Calculated properties

r2SCAN+D4 gives rhombohedral bismuth(III) selenide a mass density of 7.41 g/cm3 and an energy relative to competing phases of -73 meV per atom. Experiment gives Bi2Se3 (R-3m) a density of 7.4 g/cm³ (trigonal).
r²SCAN predicts that Ra2BiTaO6 (space group R-3) has a mass density of 9.54 g/cm3 and a cohesive energy of 5.73 eV/atom.
r²SCAN predicts that tetragonal zirconium dioxide has a mass density of 6.05 g/cm3 and an energy relative to competing phases of 27 meV per atom. As measured, it has a density of 6.1 g/cm³ (tetragonal, theoretical density).
r2SCAN+rVV10 predicts that BrCZr (space group C2/m) has a mass density of 5.40 g/cm3, an energy relative to competing phases of 130 meV per atom, a cohesive energy of 6.15 eV/atom and a Fermi-level density of states of 0.22 per eV per atom.